Computed values

Formula	System	Theory	Remark	Result
isolated system of one neutral sodium atom and one neutral iridium atom	lowest-lying state found, measured from the free-atom dissociation limit	scalar-relativistic Hartree-Fock	not checked against measurements	E_int at R = 0.6 Å 684.8 eV; E_int at R = 0.7 Å 400.2 eV; E_int at R = 0.8 Å 246.3 eV
isolated system of one neutral tellurium atom and one neutral bismuth atom	lowest-lying state found, measured from the free-atom dissociation limit	scalar-relativistic ωB97M-V	not checked against measurements; lacks spin-orbit coupling, which matters here	E_int at R = 1.2 Å 161.9 eV; E_int at R = 1.3 Å 107.3 eV; E_int at R = 1.4 Å 71.78 eV; E_int at R = 1.5 Å 48.16 eV; E_int at R = 1.6 Å 32.07 eV; E_int at R = 1.8 Å 13.17 eV
an isolated pair of neutral Y and Pt atoms	lowest electronic state found, relative to the separate atoms	scalar-relativistic r2SCAN	not checked against measurements	E_int at R = 0.8 Å 650.7 eV; E_int at R = 0.9 Å 391.1 eV; E_int at R = 1 Å 237.2 eV
isolated system of one neutral rubidium atom and one neutral cesium atom	lowest-lying state found, measured from the free-atom dissociation limit	scalar-relativistic Hartree-Fock	not checked against measurements	E_int at R = 3.75 Å 0.384 eV
isolated system of one neutral copper atom and one neutral iridium atom	lowest-lying state found, measured from the free-atom dissociation limit	scalar-relativistic LDA	not checked against measurements; lacks spin-orbit coupling, which matters here	E_int at R = 1 Å 152.6 eV; E_int at R = 1.1 Å 92.24 eV; E_int at R = 1.2 Å 55.58 eV; E_int at R = 1.3 Å 33.11 eV; E_int at R = 1.4 Å 19.21 eV; E_int at R = 1.5 Å 10.53 eV
isolated system of one neutral tin atom and one neutral barium atom	lowest-lying state found, measured from the free-atom dissociation limit	scalar-relativistic PBE0	not checked against measurements	E_int at R = 0.35 Å 9968.8 eV; E_int at R = 0.4 Å 6975.1 eV; E_int at R = 0.45 Å 5004.0 eV; E_int at R = 0.5 Å 3684.7 eV; E_int at R = 0.6 Å 2046.3 eV; E_int at R = 0.7 Å 1216.3 eV
isolated system of one neutral boron atom and one neutral copper atom	lowest-lying state found, measured from the free-atom dissociation limit	scalar-relativistic r2SCAN	not checked against measurements	E_int at R = 1.4 Å 0.140 eV; E_int at R = 1.5 Å -1.248 eV; E_int at R = 1.6 Å -2.092 eV
isolated system of one neutral tin atom and one neutral rhenium atom	lowest-lying state found, measured from the free-atom dissociation limit	scalar-relativistic LDA	not checked against measurements	E_int at R = 0.4 Å 8217.8 eV; E_int at R = 0.45 Å 5678.6 eV; E_int at R = 0.5 Å 4048.3 eV; E_int at R = 0.6 Å 2208.2 eV; E_int at R = 0.7 Å 1261.9 eV; E_int at R = 0.8 Å 739.5 eV
isolated system of one neutral phosphorus atom and one neutral argon atom	lowest-lying state found, measured from the free-atom dissociation limit	scalar-relativistic CCSD(T)	not checked against measurements	E_int at R = 1.6 Å 7.593 eV; E_int at R = 1.8 Å 4.217 eV; E_int at R = 2 Å 2.784 eV; E_int at R = 2.2 Å 2.168 eV; E_int at R = 2.4 Å 1.260 eV; E_int at R = 2.6 Å 0.686 eV
isolated system of two neutral cadmium atoms	lowest-lying state found, measured from the free-atom dissociation limit	scalar-relativistic MP2	not checked against measurements	E_int at R = 3 Å -0.028 eV
isolated system of one neutral calcium atom and one neutral lutetium atom	lowest-lying state found, measured from the free-atom dissociation limit	scalar-relativistic PBE0	not checked against measurements	E_int at R = 2.2 Å 2.027 eV; E_int at R = 2.4 Å 0.965 eV; E_int at R = 2.6 Å 0.289 eV; E_int at R = 2.8 Å -0.079 eV
isolated system of one neutral helium atom and one neutral sodium atom	lowest-lying state found, measured from the free-atom dissociation limit	scalar-relativistic CCSD(T)	not checked against measurements	E_int at R = 0.05 Å 4641.2 eV; E_int at R = 0.07 Å 2992.0 eV; E_int at R = 0.1 Å 1815.1 eV; E_int at R = 0.125 Å 1291.4 eV; E_int at R = 0.15 Å 956.1 eV; E_int at R = 0.2 Å 565.5 eV
isolated system of one neutral sodium atom and one neutral xenon atom	lowest-lying state found, measured from the free-atom dissociation limit	scalar-relativistic ωB97M-V	not checked against measurements	E_int at R = 2 Å 4.206 eV; E_int at R = 2.2 Å 2.239 eV; E_int at R = 2.4 Å 1.220 eV; E_int at R = 2.6 Å 0.691 eV; E_int at R = 2.8 Å 0.411 eV; E_int at R = 3 Å 0.258 eV
an isolated pair of neutral Sr and In atoms	lowest electronic state found, relative to the separate atoms	scalar-relativistic PBE0	not checked against measurements	E_int at R = 0.7 Å 940.2 eV; E_int at R = 0.8 Å 568.1 eV; E_int at R = 0.9 Å 348.8 eV; E_int at R = 1 Å 222.2 eV; E_int at R = 1.1 Å 146.7 eV; E_int at R = 1.2 Å 99.45 eV
isolated system of one neutral sulfur atom and one neutral arsenic atom	lowest-lying state found, measured from the free-atom dissociation limit	scalar-relativistic ωB97M-V	not checked against measurements	E_int at R = 0.5 Å 1053.0 eV; E_int at R = 0.6 Å 581.3 eV; E_int at R = 0.7 Å 335.4 eV; E_int at R = 0.8 Å 206.9 eV; E_int at R = 0.9 Å 133.7 eV; E_int at R = 1 Å 87.97 eV
isolated system of one neutral beryllium atom and one neutral calcium atom	lowest-lying state found, measured from the free-atom dissociation limit	scalar-relativistic MP2	not checked against measurements; less sure, as one determinant describes the pair poorly	E_int at R = 1.2 Å 14.37 eV; E_int at R = 1.3 Å 10.84 eV; E_int at R = 1.4 Å 8.511 eV; E_int at R = 1.5 Å 6.892 eV; E_int at R = 1.6 Å 5.697 eV; E_int at R = 1.8 Å 4.042 eV
isolated system of one neutral vanadium atom and one neutral ruthenium atom	lowest-lying state found, measured from the free-atom dissociation limit	scalar-relativistic ωB97M-V	not checked against measurements	E_int at R = 0.25 Å 10364.6 eV; E_int at R = 0.3 Å 6835.8 eV; E_int at R = 0.35 Å 4567.0 eV; E_int at R = 0.4 Å 3184.4 eV; E_int at R = 0.45 Å 2287.7 eV; E_int at R = 0.5 Å 1679.6 eV
isolated system of one neutral potassium atom and one neutral selenium atom	lowest-lying state found, measured from the free-atom dissociation limit	scalar-relativistic CCSD(T)	not checked against measurements	E_int at R = 0.9 Å 180.7 eV; E_int at R = 1 Å 120.7 eV; E_int at R = 1.1 Å 79.73 eV; E_int at R = 1.2 Å 52.74 eV; E_int at R = 1.3 Å 35.29 eV; E_int at R = 1.4 Å 24.04 eV
an isolated pair of neutral Lu and Au atoms	lowest electronic state found, relative to the separate atoms	scalar-relativistic r2SCAN	not checked against measurements	E_int at R = 1.6 Å 16.69 eV; E_int at R = 1.8 Å 4.704 eV; E_int at R = 2 Å -0.516 eV; E_int at R = 2.2 Å -2.739 eV
isolated system of one neutral calcium atom and one neutral niobium atom	lowest-lying state found, measured from the free-atom dissociation limit	scalar-relativistic ωB97M-V	not checked against measurements	E_int at R = 1.2 Å 54.12 eV; E_int at R = 1.3 Å 35.68 eV; E_int at R = 1.4 Å 23.40 eV; E_int at R = 1.5 Å 15.19 eV; E_int at R = 1.6 Å 9.767 eV; E_int at R = 1.8 Å 3.872 eV
an isolated pair of neutral Al and Pb atoms	lowest electronic state found, relative to the separate atoms	scalar-relativistic ωB97M-V	not checked against measurements	E_int at R = 0.25 Å 9995.3 eV; E_int at R = 0.3 Å 6427.6 eV; E_int at R = 0.35 Å 4345.3 eV; E_int at R = 0.4 Å 3041.5 eV; E_int at R = 0.45 Å 2174.7 eV; E_int at R = 0.5 Å 1584.2 eV
isolated system of one neutral xenon atom and one neutral lutetium atom	lowest-lying state found, measured from the free-atom dissociation limit	scalar-relativistic Hartree-Fock	not checked against measurements	E_int at R = 0.9 Å 472.1 eV; E_int at R = 1 Å 309.4 eV; E_int at R = 1.1 Å 208.8 eV; E_int at R = 1.2 Å 143.0 eV; E_int at R = 1.3 Å 99.93 eV; E_int at R = 1.4 Å 71.04 eV
an isolated pair of neutral Ar and Zr atoms	lowest electronic state found, relative to the separate atoms	scalar-relativistic Hartree-Fock	not checked against measurements	E_int at R = 2 Å 4.309 eV; E_int at R = 2.2 Å 2.140 eV; E_int at R = 2.4 Å 1.092 eV; E_int at R = 2.6 Å 0.597 eV; E_int at R = 2.8 Å 0.360 eV; E_int at R = 3 Å 0.240 eV
isolated system of one neutral titanium atom and one neutral xenon atom	lowest-lying state found, measured from the free-atom dissociation limit	scalar-relativistic MP2	not checked against measurements	E_int at R = 2.8 Å 0.578 eV; E_int at R = 3 Å 0.364 eV